Calculated properties

1. tetragonal RuCuAl4 in P4/mmm: GGA-PBEsol ΔH_f -0.27 eV atom⁻¹
2. monoclinic La8Ni3MnO17 in C2: PBE+U a 11.31 Å, b lattice parameter 11.15 Å, c lattice constant 6.852 Å, cell angle beta (conventional cell) 114.2 degrees
3. Gd3Ge2Si3 in P-62c: PBE+U magnetization M 0.00 μ_B/atom
4. SnSSe, two-dimensional crystal: PET-OMat-S (machine-learned potential) lowest q = 0 optical phonon frequency ν_opt (minus sign if imaginary) -94.06 cm^-1
5. orthorhombic Ti4VCN4 in Immm, biaxial ε_∥ = -0.5%, (001) plane: GGA-PBEsol cell volume per atom 9.1 Å³/atom
6. MgFeTi2O6 in P1: PBE+U calculated E_g sampled on the k-grid (possibly larger than the full-zone gap, set to 0 when less than 0.1 eV) 2.35 eV
7. rhombohedral InAg3O2 in R-3m: GGA-PBE (remark: doubtful) average DOS within approximately ±0.2 eV of the Fermi level 0.083 states/eV per atom
8. trigonal CuBiO2 in P3m1: MACE-MPA-0 (machine-learned potential) ΔH_f -0.75 eV atom⁻¹
9. AlIn3Sb2Bi2 in Fmm2, +2% uniaxial strain along [010]: MACE-MPA-0 (machine-learned potential) E_strain 0.647 meV atom⁻¹, stress along the uniaxial loading direction (positive for tension) 0.319 GPa
10. tetragonal FeGa3 in P42/mnm, biaxial ε_∥ = +2.4%, (001) plane: r²SCAN lattice strain Δd/d_0 of the (001) planes -2.485 %
11. Sc7AlN8 in R-3m: GGA-PBE ΔH_f -1.80 eV atom⁻¹
12. rhombohedral NiBr2 in R-3m, +2.4% biaxial strain in (0001), no Poisson relaxation: r2SCAN+rVV10 lowest q = 0 optical phonon frequency ν_opt (minus sign if imaginary) 104.2 cm^-1